First-principles data

- rhombohedral AlZnSbTe (space group No. 160), electrons: HSE06 + spin-orbit coupling (PF/τ)_max (300 K, abs(S) ≥ 100 μV/K) 19 ×10¹⁰ W/(m K² s)
- orthorhombic SnCa2Te3 (space group No. 71): r²SCAN+rVV10 specific heat at constant volume at 298 K 0.250 J/(g K)
- orthorhombic GdFeO3 (gadolinium ferrite) (space group No. 62), at 300 K: r²SCAN+U phonon frequency at which cumulative κ_lat reaches 50% of the total 62 cm^-1, phonon frequency at which cumulative κ_lat reaches 90% of the total 227 cm^-1
- trigonal CaSr2O3 (space group No. 164), electrons: HSE06 + spin-orbit coupling absolute Seebeck coefficient S(T = 600 K) at doping level N = 1e+18 cm⁻³ -608 μV/K, absolute Seebeck coefficient S(T = 600 K) at doping level N = 1e+19 cm⁻³ -410 μV/K, absolute Seebeck coefficient S(T = 600 K) at doping level N = 1e+20 cm⁻³ -218 μV/K, absolute Seebeck coefficient S(T = 600 K) at doping level N = 1e+21 cm⁻³ -71 μV/K
- triclinic Sm2ZnS2O14Te2 (space group No. 2): r2SCAN r.m.s. amplitude of vibration of samarium parallel to the a axis at 298 K 0.087 Å, rms vibrational amplitude of Sm in the b direction at 298 K 0.081 Å, root mean square atomic displacement (Sm, ∥ c, 298 K) 0.083 Å, r.m.s. amplitude of vibration of zinc parallel to the a axis at 298 K 0.087 Å, rms vibrational amplitude of Zn in the b direction at 298 K 0.105 Å, root mean square atomic displacement (Zn, ∥ c, 298 K) 0.093 Å
- A15 IrV3: r2SCAN orientation-averaged linear expansion coefficient α(300 K) 6.1 ppm/K, linear thermal expansivity α averaged over the range 300–1000 K 6.6 ppm/K, full-QHA average linear expansion coefficient α at room temperature 6.2 ppm/K, thermodynamic Gruneisen parameter (300 K) 1.62, (∂P/∂T)_V at room temperature 4.6 MPa/K, volumetric expansion from zero-point vibrations relative to the static lattice 0.32 % of volume
- B2 TiOs (space group Pm-3m), holes: r²SCAN + spin-orbit coupling (remark: The undoped crystal's own electrons and holes change the coefficient by 10 μV/K or more up to 10²¹ per cm³ at 300 K, up to 10²¹ at 600 K and up to 10²¹ at 900 K, and the second set's often at heavier doping and lower temperature too. Those values hang on the overlap, and on giving electrons and holes the same relaxation time. HSE06 gives these bands no gap) absolute Seebeck coefficient S(T = 300 K) at doping level N = 1e+18 cm⁻³ 3 μV/K, absolute Seebeck coefficient S(T = 300 K) at doping level N = 1e+19 cm⁻³ 3 μV/K, absolute Seebeck coefficient S(T = 300 K) at doping level N = 1e+20 cm⁻³ 3 μV/K, absolute Seebeck coefficient S(T = 300 K) at doping level N = 1e+21 cm⁻³ 4 μV/K
- triclinic Al4Ba3O9 (space group No. 2): r2SCAN ΔEf -3.27 eV atom⁻¹